Computed values

gaseous Ga(HCOO)(CH3)2 | ωB97X-D3(BJ) | electric dipole moment: 0.29 D
pair of neutral Li and Te atoms in vacuum, lowest-energy state found, μ > 0 for Te(δ+) polarity | scalar-relativistic r²SCAN | μ(R = 0.1 Å): 2.26 D | μ(R = 0.125 Å): 2.36 D | μ(R = 0.15 Å): 1.93 D | μ(R = 0.2 Å): -0.40 D | μ(R = 0.25 Å): -0.29 D | μ(R = 0.3 Å): -0.39 D